aqueous species Fe(HS)(H2O)5²⁺, octahedral, sextet; ligand, in any protonation state: sulfide; B3LYP-D4/C-PCM with 12 explicit outer waters; mean bond length from Fe to HS: 2.330 Å; Fe–water bond distance (avg.): 2.101 Å; H-bond count with outer waters (solute as donor): 10; hydrogen-bond number NHB (donor: outer waters, acceptor: solute): 1